DFT results

triclinic C15H7F3N2OS [P-1]
functional: r2SCAN+rVV10
hull distance: 370 meV per atom
cohesive energy (E_coh): 5.36 eV atom⁻¹
mass density: 1.61 g/cm³